{"formula": "NbVO5", "sg": "Cm", "xc": "DFT-PBE", "hole mass (harmonic mean over directions) [m_e]": 2.191}
{"formula": "MgCdZnSe3", "sg": "P3m1", "case": "on the lattice of MgCdZnS3", "xc": "PBE+D3(BJ)", "hole mass (harmonic mean over directions) [m_e]": 0.324}
{"formula": "Cd₂Mg₃O₅", "sg": "Immm, No. 71", "xc": "DFT (LDA)", "hole mass (harmonic mean over directions) [m_e]": 1.461}
{"formula": "PbCaTi2O6", "sg": "I-42m", "case": "on the lattice of PbCaHf2O6", "xc": "SCAN", "remark": "doubtful", "hole mass (harmonic mean over directions) [m_e]": 1.834}
{"formula": "Ge3Si11", "sg": "R3m", "xc": "DFT-PBEsol", "remark": "doubtful: the gap is so narrow that the bands may be inverted", "hole mass (harmonic mean over directions) [m_e]": 0.193}
{"formula": "PbCdSeTe", "sg": "P3m1, No. 156", "xc": "revPBE+D3(BJ)", "hole mass (harmonic mean over directions) [m_e]": 0.379}
{"formula": "BaCaZr2O6", "sg": "P4/mmm", "xc": "DFT-PBEsol", "remark": "doubtful", "hole mass (harmonic mean over directions) [m_e]": 1.234}
{"formula": "orthorhombic tridymite (SiO2)", "sg": "C2221", "case": "+1% uniaxial strain along [010]", "xc": "DFT-PBE", "remark": "doubtful", "hole mass (harmonic mean over directions) [m_e]": 2.671}
{"formula": "ZnSiO₃", "sg": "Ibam, No. 72", "xc": "DFT-r2SCAN", "hole mass (harmonic mean over directions) [m_e]": 1.577}
{"formula": "Ga₃InSe₄", "sg": "P3m1, No. 156", "xc": "PBE+D3(BJ)", "hole mass (harmonic mean over directions) [m_e]": 0.189}
{"formula": "Ti₂PbBaO₆", "sg": "Pmm2, No. 25", "xc": "DFT-PBE", "remark": "doubtful: it relaxed to a cell whose proportions differ from the given one's by over 8%", "hole mass (harmonic mean over directions) [m_e]": 1.422}
{"formula": "Au₂ClBr", "sg": "I4₁md, No. 109", "xc": "PBE+D3(BJ)", "hole mass (harmonic mean over directions) [m_e]": 1.026}
{"formula": "AlCaLiF₆", "sg": "P-31c, No. 163", "case": "+1.5% equibiaxial strain in (0001), other strain components zero", "xc": "DFT-PBEsol", "remark": "doubtful", "hole mass (harmonic mean over directions) [m_e]": 8.059}
{"formula": "SnTiBiNaO₆", "sg": "R3, No. 146", "case": "-3% axial strain along [11-20] at fixed cross-section", "xc": "SCAN", "hole mass (harmonic mean over directions) [m_e]": 1.577}
{"formula": "Li₈Te₃O", "sg": "Pm-3m, No. 221", "xc": "DFT-PBE", "hole mass (harmonic mean over directions) [m_e]": 0.632}
{"formula": "SnTi₂Sr₃O₉", "sg": "P4/mmm, No. 123", "case": "-1.2% uniaxial deformation along [100]", "xc": "DFT-PBE", "remark": "doubtful", "hole mass (harmonic mean over directions) [m_e]": 1.184}